First-principles data

compound & symmetry & theory & result \\
\hline
NbTe4Br & C2/c, no. 15 & r²SCAN+D4 & DOS effective mass of electrons m_de 1.88 mₑ; minimum interband spacing to the next-higher band over near-edge electron states 0.81 eV; minimum directional electron effective mass 0.31 mₑ; electron effective mass in the heaviest direction 2.00 mₑ; energy of the next band above the CBM at the same k-point, relative to the CBM 1.25 eV; DOS effective mass m_d* for holes 0.77 mₑ \\
Cs2AgSbI6 & I4/m, no. 87 & r²SCAN+rVV10 & DOS effective mass of electrons m_de 0.68 mₑ; minimum directional electron effective mass 0.27 mₑ; electron effective mass in the heaviest direction 0.27 mₑ; energy of the next band above the CBM at the same k-point, relative to the CBM 2.18 eV; DOS effective mass m_d* for holes 0.77 mₑ; smallest principal effective mass of holes 0.25 mₑ \\
SnIBr & Imma, no. 74 & r²SCAN+rVV10 & DOS effective mass of electrons m_de 1.83 mₑ; minimum directional electron effective mass 0.07 mₑ; electron effective mass in the heaviest direction 6.03 mₑ; energy of the next band above the CBM at the same k-point, relative to the CBM 0.20 eV; DOS effective mass m_d* for holes 0.88 mₑ; smallest principal effective mass of holes 0.10 mₑ \\
HgSi2O4 & F-43m, no. 216 & r2SCAN meta-GGA & DOS effective mass of electrons m_de 1.85 mₑ; minimum directional electron effective mass 0.73 mₑ; electron effective mass in the heaviest direction 0.73 mₑ; energy of the next band above the CBM at the same k-point, relative to the CBM 2.08 eV; DOS effective mass m_d* for holes 11.41 mₑ; smallest principal effective mass of holes 2.41 mₑ \\